Computed values

## PtKO6I(11-20) surface (P312), film 5.2 angstroms in thickness
r2SCAN+D3(BJ)-ATM results
ionization potential (IP): 6.3 eV

## BeP2 (beryllium diphosphide) (P2_1/c), (1 0 0) facet, film 7.9 angstroms in thickness
PBEsol results
ionization potential (IP): 5.1 eV

## Mg2ZnO3 (Cmmm), (010) surface, 12.7 Å film
r2SCAN+rVV10 results
ionization potential (IP): 4.5 eV

## Ge2SnF8 (C2/m), sheet, 2 layers
HSE06 results
ionization potential (IP): 7.8 eV

## MoTe2, sheet
r2SCAN results
ionization potential (IP): 5.1 eV

## BiAlO3, (001) film, about 10 Å thick (on the ordered crystal's own axes), with La for the outermost Bi
LDA results
ionization potential (IP): 5.7 eV

## HgNa2K2As2(11-20) surface (R-3m), film 10.6 angstroms in thickness
LDA results
ionization potential (IP): 3.4 eV

## CdZn2O3(1 0 0) surface (Cmc2_1), film 10.1 angstroms in thickness
r2SCAN results
ionization potential (IP): 6.5 eV

## Cd2MgSe3(10-10) surface (P-3m1), film 13.7 angstroms in thickness
LAK results
ionization potential (IP): 6.1 eV

## half-Heusler GaLiSi(1 1 0) surface, film 4.1 angstroms in thickness
HISS results
ionization potential (IP): 3.7 eV

## Li6S2Se(1 0 1) surface (I4/mmm), film 11.9 angstroms in thickness
HSE06 results
ionization potential (IP): 5.7 eV

## TaZrAlO6(1 0 0) surface (P4_2nm), film 4.7 angstroms in thickness
LDA results
ionization potential (IP): 7.8 eV